Simulation summary

## alpha-Si₃N₄ (P31c), boron replacing silicon, Wyckoff 6c, CN = 4 (N), d_avg = 1.73 Å, μi = μi(elemental phase)
rev-vdW-DF2 with HSE06 band edges results
remark: not checked against measurements
formation energy with Fermi level in mid gap: 0.62 eV
most stable charge with Fermi level in mid gap: -1 e

## Ag/h-BN free-standing monolayer with a pentagon-heptagon grain boundary, tilt angle 21.8°, homoelemental B-B bonds (one Ag atom)
HSE06+rVV10 on r2SCAN+rVV10 geometries results
remark: the same calculation in r2SCAN+rVV10 missed its lab check
binding energy (at its deepest site, against the free atom, positive if bound): 0.52 eV
energy relative to the free atom (at the transition state for passing through): 5.33 eV
energy relative to an adatom on the pristine sheet (at its deepest site): -0.34 eV
energy relative to an adatom on the pristine sheet (at the transition state for passing through): 5.51 eV

## surface reaction CH₃C(CH₂)(CH₃)N(ads) → CH₃C(CH₂)CH₃(ads) + N(ads) on the Mo/N termination of β-Mo₂N(001)
harmonic transition-state theory on optB88-vdW//rev-vdW-DF2 results
remark: the same calculation in rev-vdW-DF2 missed its lab check on barriers
log10 of the forward rate constant in s⁻¹ (200 °C): 6.0
log10 of the forward rate constant in s⁻¹ (300 °C): 7.4
log10 of the forward rate constant in s⁻¹ (400 °C): 8.4
log10 of the backward rate constant in s⁻¹ (300 °C, per site at unit coverages): 2.7

## 4H-SiC (P6₃mc), complex formed by a carbon vacancy and fluorine replacing carbon, 4H polytype, charge -1, C1 symmetry, atom: the defect's F, with 1 Si as neighbours
DFT (r2SCAN) results
single-atom (Einstein) wavenumber (stiffest axis, with all other atoms held): 650 cm-1
single-atom (Einstein) wavenumber (middle axis, with all other atoms held): 257 cm-1
single-atom (Einstein) wavenumber (softest axis, with all other atoms held): 237 cm-1

## interstitial O in a stack of amorphous HfO₂ sandwiched between TaN(001) electrodes, interface 2, 1.9 Å from the electrode's surface plane, 8.0×10¹³ /cm²
hybrid DFT (HSE06) results
remark: one site in one model; includes a wider rearrangement of the stack; only its sign was checked against measurements
shift of the electron barrier (positive if the effective work function rises): -0.13 eV

## InGaZnO₄ in a low-density amorphous state at 4.75 g/cm³, Ga atom (bonded to 4 O; 3.66 Å from the defect) at interstitial H (charge +1; as a hydroxyl; nearest metals Ga at 2.5 Å, In at 2.8 Å, In at 2.9 Å, In at 3.0 Å and In at 3.0 Å)
DFT (r2SCAN) results
remark: not checked against measurements; a learned potential made the glass; includes a lasting rearrangement of the glass; without the cell's charged background, about 0.2 eV higher per unit of positive charge; with the core hole its sign may differ
initial-state Ga 1s binding-energy shift (relative to its element's mean in the defect-free film): -0.23 eV
initial-state Ga 1s binding-energy shift (relative to the same atom without the defect): 0.06 eV

## substitutional P on the Se site in freestanding 2H-MoSe₂ monolayer
dielectric-dependent range-separated hybrid r2SCAN results
remark: such values missed their lab check
transition level above valence band (+1/0): -0.10 eV
transition level below conduction band (+1/0): 2.53 eV
transition level relative to the vacuum level (+1/0): -6.08 eV
transition level above valence band (0/-1): 0.96 eV
transition level below conduction band (0/-1): 1.48 eV
transition level relative to the vacuum level (0/-1): -5.03 eV

## bond-breaking step that turns adsorbed AlBr₂ into adsorbed AlBr plus bromine adatom on Al/Sc-terminated Al₃Sc(111)
harmonic transition-state theory on rev-vdW-DF2 results
remark: this method missed its lab check on barriers
log10 of the forward rate constant in s⁻¹ (200 °C): 11.3
log10 of the forward rate constant in s⁻¹ (300 °C): 11.5
log10 of the forward rate constant in s⁻¹ (400 °C): 11.7
log10 of the backward rate constant in s⁻¹ (300 °C, per site at unit coverages): 10.1

## gaseous C2H3, name: vinyl radical
B2GP-PLYP-D3(BJ)//ωB97X-D3(BJ) results
remark: not checked against measurements
vertical ionization energy: 9.55 eV
vertical electron affinity: 0.08 eV
anion vertical detachment energy: 1.13 eV

## adsorbed HI on Al/Co-terminated CoAl(110)
detailed balance with unit sticking on rev-vdW-DF2 results
remark: this method missed its lab check on binding energies
log10 of the desorption rate constant in s⁻¹ (200 °C): 8.3
log10 of the desorption rate constant in s⁻¹ (300 °C): 9.4
log10 of the desorption rate constant in s⁻¹ (400 °C): 10.1

## AlCl₃ adsorbed on Cl-terminated Ge(111), with one Cl on each top Ge atom, adsorbed without dissociation, 0.80/nm²
r2SCAN+rVV10 results
net Bader charge on the adsorbate: 0.02 e
vacuum level shift on adsorption: 0.55 eV

## P21/c monoclinic phase of HfO₂ with Er dopants at 6.25% of cation sites and charge-neutralizing O vacancies at 1.56% of sites, epitaxially strained to the (111) plane of the polar phase at -2% biaxial strain, in its own lowest-energy orientation, single Hf₃₀Er₂O₆₃ SQS
HSE06 on r2SCAN+rVV10 geometries results
remark: not checked against measurements; the monoclinic phase is strongly distorted; 4f levels left out
computed band gap (counting any defect levels): 5.55 eV

## a free-standing (111) film of 5 cation layers cut from polar orthorhombic (Pca21) ZrO2, polar axis c, with 3 HCl taken up on each face per 46 Å² cell
LDA on r2SCAN+rVV10 geometries results
remark: not checked against measurements; includes the effect of the field from its faces' net charge; it may have no barrier to the lower form; only metastable
excess energy per surface area (mean of both faces, relative to the crystal and free HCl at 0 K): -0.239 J/m²
energy relative to the bulk monoclinic (P21/c) phase and free HCl at 0 K: -28.2 meV per cation
energy change from the bare film (per HCl taken up, negative if favorable): -1.688 eV

## interstitial O₂ molecule in a-GaZnO with Ga:Zn = 5:1, at a void-edge site hosting molecular O₂ (S = 1) at q = 0, neither O coordinated to a metal, EF = EC, O₂ gas reference
hybrid DFT (HSE06) results
remark: a learned potential made the glass; not checked against measurements, and a related check on crystals missed; without dispersion; one site in one model
formation energy (charge 0): 1.06 eV
formation energy (charge -1): -0.02 eV
formation energy (charge -2): -0.61 eV

## clean TiSi₂(001) with the C54 structure, tetrakis(dimethylamido)hafnium adsorbed on a full inhibitor layer of acetylacetone (enol) (bound by Hacac → C5H7O2* + H*; 2.6 per nm²), cell footprint 1.57 nm², gas pressure set to 10 Pa
transition-state theory on r2SCAN+rVV10 results
remark: not checked against measurements; the slab has a lower form; with estimated vibrations
log10 of the equilibrium fractional coverage by the intact molecule, ignoring reactions (250 °C): -9.1

## amorphous In-Zn mixed oxide with a molar In-to-Zn ratio of 1:1, O atom (bonded to 2 In and 3 Zn at 1.93 to 2.55 Å), no defects, quench #4
HSE06 on r2SCAN geometries results
remark: such values missed their lab check; a learned potential made the glass
quadrupole coupling C_Q of ¹⁷O: -2.74 MHz

## a-SiO₂ after densification, reaction Si-O + H2O → Si-OH + H-O of one molecule with one Si-O bond, one 1.63 Å bond taken as typical, in a 131° Si–O–Si linkage with 4 O on the attacked Si and 2 Si on the leaving-group O, reactant state with the molecule nearby
r2SCAN+rVV10 results
remark: the glass is a bond-switching model; other bonds change too
Bader charge of the attacked Si: 3.26 e
Bader charge of the leaving O: -1.63 e
Bader charge of the molecule's O: -1.39 e
Bader charge of the transferred H: 0.70 e

## clean, 2×1-reconstructed (001) face of silicon, band of the twist of SiH2 bonded to C and Ge (mixed with the rock of CH3 bonded to Si; one mode per cell) at the reacting site after the step SiH3CH3(g) → SiH2CH3* + H* (at neighbouring atoms of two dimers in one row (bare Ge and bare Ge)), lateral cell size 2.4 nm²
r2SCAN+rVV10 results
remark: the product may have lower forms
share of the named motion in the band: 75 %

## YAG (Al₅Y₃O₁₂), sodium replacing yttrium
DFT (r2SCAN) results
distance from the Na atom to its nearest neighbour, O (charge -1): 2.34 Å
displacement of the Na atom from the lattice site (charge -1): 0.10 Å

## hydroxylated anatase TiO₂(001) with 4.7 terminal OH/nm² after adsorption of 4.7 HCl/nm², lateral cell area of 1.28 nm²
r2SCAN+rVV10 results
remark: from a provisional projection
mean ICOHP of the intact back bonds to O before the modification (surface Ti bonded to 1 Cl of the added atoms): -4.70 eV
mean ICOHP of the intact back bonds to O after the modification (surface Ti bonded to 1 Cl of the added atoms): -4.23 eV

## tetragonal (P42/nmc) Hf0.5Zr0.5O2 with Si on 6.25% of the cation sites, clamped to the polar phase's (111) plane at -1% biaxial strain, in its own lowest orientation, one quasi-random Hf15Zr15Si2O64 cell
DFT-PBEsol results
remark: not checked against measurements; the tetragonal cell is distorted, and is tetragonal only on average
mean optical permittivity: 5.20

## clean W(110), bis(tert-butylimido)bis(dimethylamido)molybdenum adsorbed on a full inhibitor layer of 3-hexyne (bound by hexyne → C6H9* + ½ H2; 3.4 per nm²), lateral cell area: 1.48 nm²
transition-state theory on rev-vdW-DF2//r2SCAN+rVV10 results
remark: not checked against measurements; its electronic state is in doubt; with estimated vibrations
log10 of the rate constant of molecular desorption in s⁻¹ (150 °C): 12.5

## amorphous Al₂O₃/amorphous InGaZn₄O₇ heterostructure, O vacancy with added 2 H (charge +4; 1.6 Å into the amorphous Al2O3 from the interface; nearest its centre are O at 1.3 Å, H at 1.4 Å and O at 1.8 Å) in a stack
PBEsol on HSE06 geometries results
remark: atoms' shifts narrowly missed their lab check; one small model of the interface; includes a wider rearrangement of the stack; atoms move off their sites; the passivant doesn't stay bonded at the defect
initial-state Zn 2p binding-energy shift caused by the defect (one atom 3.3 Å from the defect's centre): 1.24 eV
initial-state O 1s binding-energy shift caused by the defect (one atom 3.4 Å from the defect's centre): 1.19 eV
initial-state Zn 2p binding-energy shift caused by the defect (one atom 3.5 Å from the defect's centre): 1.90 eV
initial-state Al 2p binding-energy shift caused by the defect (one atom 3.6 Å from the defect's centre): 1.18 eV
initial-state O 1s binding-energy shift caused by the defect (one atom 3.8 Å from the defect's centre): 0.73 eV
initial-state O 1s binding-energy shift caused by the defect (one atom 3.9 Å from the defect's centre): 1.77 eV

## In-Ga-Zn oxide (amorphous, 1:1:4 metal atomic ratio), O atom (bonded to 1 Ga and 3 Zn; 3.16 Å from the defect) at an O vacancy (charge +2; the missing O was bonded to 2 Ga and 1 Zn; nearest metals Zn at 2.6 Å, Ga at 3.0 Å, Zn at 3.1 Å, Ga at 3.1 Å and In at 3.1 Å)
LAK on r2SCAN geometries results
remark: such values missed their lab check; a learned potential made the glass; includes a lasting rearrangement of the glass
quadrupole coupling C_Q of ¹⁷O: -3.61 MHz